Calculated properties

| compound | case | method | zero-point energy correction to the pre-reaction adsorption energy [eV] |
|---|---|---|---|
| mono-H-terminated Si(111), one H per top-layer Si | etch step (*Si)2SiCl2 + Cl2(g) → (*Si)SiCl3 + *SiCl (Cl2 breaking the Si-Si back bond; once the site has reacted with 1 HCl), cell area 1.15 nm² | r2SCAN+rVV10 | 0.02 |